DFT results

formula	symmetry	method	remark	top zone-centre optical mode [cm^-1]
ordered Ga0.25Al0.75P0.25Sb0.75	Pm, monoclinic	DFT-PBEsol	without LO-TO splitting	388
ZnSnSb2	I-42d	SevenNet-0+D3(BJ) (machine-learned potential)	without LO-TO splitting	190
Nb2V3Fe	R-3m	SevenNet-l3i5 (machine-learned potential)	without LO-TO splitting	358
ZrTi2N	Cmmm, orthorhombic	SevenNet-l3i5 (machine-learned potential)	without LO-TO splitting	490